Computed values

According to hybrid DFT (HSE06), a neutral Ge-on-Ni antisite in LaNiRuGe2 (space group I-4m2) (25-atom cell) has a DOS near E_F (about ±0.4 eV) of 0.409 states/eV per atom.
According to HISS, Y2Cu4AlGe3 (space group P-4m2) has a DOS near E_F (about ±0.4 eV) of 0.249 states/eV per atom.
According to DFT (r2SCAN), a Cd substitutional on Mg in MgRhPdZn (space group F-43m) (1 in 8) has a DOS near E_F (about ±0.4 eV) of 0.286 states/eV per atom.
At the DFT (r2SCAN) level, a Ni substitutional on Pt (site 2 of 2) in VWPt6 (space group P-6m2) (1 in 18) shows a DOS near E_F (about ±0.4 eV) of 0.773 states/eV per atom.